Computed values

compound & case & functional & remark & E(+1/-1) − EV, with EV of Si0.75Ge0.25 [eV] \\
\hline
interstitial H near SiO2 on Si-strained Si0.75Ge0.25(110) & 4.3 Å inside a-SiO2 from interface 1, Si coordination number 1 (q = +1) and 1 (q = -1) & HISS & one site in one model; its rebonding leaves an atom further out short of a bond; the same calculation in HSE06 missed its lab check & 0.60 \\